We ran rev-vdW-DF2 on r2SCAN+rVV10 geometries on the reaction Si-C + HBr → Si-Br + H-C of one molecule with one Si-C bond in hydrogen-free a-SiOC containing 9 at.% carbon (Si$_{42}$C$_{10}$O$_{64}$ cell) (avg. over 2 typical bond sites) (remark: barely checked against measurements; the glass is a bond-switching model; probably about 0.2 eV too low, to judge by coupled cluster on molecules; the molecule may have easier ways to react; the search may have missed a lower form; at some sites a higher saddle may lie on the way) and found that its TS energy (relative to the isolated molecule and bare glass) is 2.78 eV and its reaction barrier measured from the molecule's most stable state beside the bond is 3.21 eV.
We ran PBE0-D3(BJ) on r2SCAN+rVV10 geometries on the reaction S-S + H2O → S-OH + H-S of one molecule with one S-S bond in amorphous-phase GeS$_2$ (representative 2.06 Å S–S bond, attacked S with 1 S + 1 Ge neighbours, leaving S with 1 S + 1 Ge at 102° to the bond) (remark: barely checked against measurements; a learned potential made the glass; probably about 0.2 eV too low, to judge by coupled cluster on molecules; the highest of 2 saddles) and found that its TS energy (relative to the isolated molecule and bare glass) is 2.89 eV and its reaction barrier measured from the molecule's most stable state beside the bond is 3.16 eV.